Calculated properties

| crystal | space group | system | measured | functional | remark | result |
|---|---|---|---|---|---|---|
| Ti2ZnCl4 | No. 12 | pressure: 2 GPa | - | DFT-HSE06 | - | computed band gap 0.00 eV |
| inverse Heusler Mn2NiGa | No. 216 | - | - | DFT-PBEsol | doubtful | lowest optical phonon frequency at Γ (imaginary shown as negative) 192.2 cm-1 |
| CuCdAlS3 | No. 8 | - | - | DFT-HSE06 | - | computed min. direct gap 1.964 eV; mh* (harmonic average over directions) 0.870 m_e |
| CaTlInBr2Cl2 | No. 8 | - | - | r2SCAN+rVV10+SOC | - | electron effective mass m* 0.56 m_e |
| Ca4TeSIBr | P2/m | - | - | PET-OMat-S (machine-learned potential) | - | G_VRH 15.77 GPa; E_VRH 39.90 GPa; highest zone-center phonon frequency of the computed cell 252.5 cm-1; energy relative to the composition-weighted average of Ca4TeSI2 and Ca4TeSBr2 in their P2/m forms 16.99 meV/atom; Poisson's ratio (Voigt–Reuss–Hill average) 0.265; polycrystalline longitudinal sound velocity 3.664 km s⁻¹ |
| B4Al2PSb5 | P3m1 | - | - | PET-OMat-S (machine-learned potential) | - | elastic modulus C44 42.46 GPa; Poisson's ratio (Voigt–Reuss–Hill average) 0.238; Vickers hardness HV from an empirical formula 7.656 GPa; polycrystalline longitudinal sound velocity 5.442 km s⁻¹; polycrystalline shear wave velocity 3.190 km s⁻¹; Debye temperature (elastic) 384.9 K |
| NbRh2Cu | No. 225 | - | - | r2SCAN+D3(BJ) | - | average volume per atom 14.0 Å3/atom |
| Cd3ZnS2Se2 | R3m | - | - | DFT-HSE06 | - | lowest optical phonon frequency at Γ (imaginary shown as negative) 31.29 cm-1 |
| MoPtAl2 | No. 123 | -3% (001) biaxial strain | - | DFT-PBEsol | - | electronic density of states near the Fermi level (within about 0.2 eV) 0.753 states/eV per atom; average Fermi velocity 3.084 10⁵ m/s; energy relative to the unstrained structure 10.27 meV/atom; average in-plane stress (tensile positive) -4.322 GPa |
| In3PAsSb | No. 21 | - | - | DFT-r2SCAN | - | formation energy per atom -0.30 eV per atom |
| CsKRb2Mg4Sb4 | No. 107 | - | - | r2SCAN+D3(BJ) | - | average volume per atom 33.4 Å3/atom |
| CsRbSr2As2 | No. 99 | - | - | PBEsol+D3 | - | mh* (harmonic average over directions) 0.673 m_e |
| InSe | No. 166 | - | InSe (γ): band gap = 1.25 eV (direct, bulk) | PBEsol0 | - | computed band gap 1.59 eV |
| V5Si | No. 166 | - | - | DFT-r2SCAN | - | G_VRH 79.68 GPa; E_VRH 209.9 GPa; Poisson's ratio (Voigt–Reuss–Hill average) 0.317; polycrystalline longitudinal sound velocity 7.111 km s⁻¹; polycrystalline shear wave velocity 3.679 km s⁻¹; Debye temperature (elastic) 517.6 K |
| YZn3Ga4 | No. 123 | - | - | DFT-PBEsol | - | electronic density of states near the Fermi level (within about 0.2 eV) 0.177 states/eV per atom |
| LaRu2Ga3 | P6/mmm | - | - | DFT-r2SCAN | - | formation energy per atom -0.46 eV per atom |